Calculated properties

* wurtzite gallium(III) nitride in P6_3mc, #186, sulfur–vacancy defect pair (S(N)–V(Ga)), charge +1, spin 3/2, about C3v symmetry, nucleus: S with 3 Ga at 2.29 Å, part of the defect, 3.04 Å from the atom with the most spin: PBEsol on HSE06 geometries (remark: the ground state is unsure) ³³S quadrupolar coupling constant CQ -1.73 MHz, integrated spin magnetization in the atom's Voronoi volume 0.152 electrons